| formula | symmetry | functional | bulk modulus B0 [GPa] |
|---|---|---|---|
| Zr4GaSnC2 | P-6m2 | DFT (PBEsol) | 140 |